Simulation summary

crystal & symmetry & functional & computed band gap [eV] \\
\hline
SnTa2O6 & C2/c & DD-r²SCANH with spin-orbit coupling & 3.5 \\
triclinic Hg2 In30 O48 & P1 & HSE & 1.7 \\
rhombohedral Ca1 Ga2 Sb2 & R3̄m & r²SCAN+rVV10 & 0.0 \\
cubic Ge1 In4 Te4 & I4̄3m & HSE & 1.5 \\